DFT results

[r2SCAN+D3(BJ)] C6H8N10O10 (P-1, No. 2), +1.6% (010) biaxial strain: E_strained − E_unstrained = 0.572 meV/atom, mean biaxial stress (tension positive) = 0.567 GPa